Simulation summary

monoclinic HfO2, N_i–Ta_Hf pair, defect charge +1, electron spin 1/2, point symmetry ~C1 by HSE (remark: this charge is never the stable one) → net spin on all the Hf atoms 0.02 electrons, net spin on all the N atoms 0.54 electrons, net spin on all the O atoms 0.46 electrons, net spin on all the Ta atoms -0.02 electrons
N2H4 adsorbed on (111)-oriented rhodium after prior adsorption of 1.3 C₅H₅ groups per nm², slab cell with a surface area of 1.57 nm² by rev-vdW-DF2 → net Bader charge on the adsorbate 0.22 e, work function change on adsorption -0.72 eV, highest harmonic wavenumber of the adsorbate 3361 cm-1